First-principles data

[BEEF-vdW] Ca2RuRhO6 in C2/m: net spin moment = 0.03 Bohr magnetons per atom
[PBEsol] Nb3AuN in R-3m: density of states within about 0.4 eV of the Fermi energy = 0.739 states/eV per atom
[PET-OMat-S (machine-learned potential)] Hf2MnIr in P4/mmm, (110)-oriented surface, 9.0 Å film: surface energy = 2.04 J/m2
[PBEsol] Sr3Al2Sn4 in C2/m, Ga substituting for Al, 1 in 6: density of states within about 0.4 eV of the Fermi energy = 0.268 states/eV per atom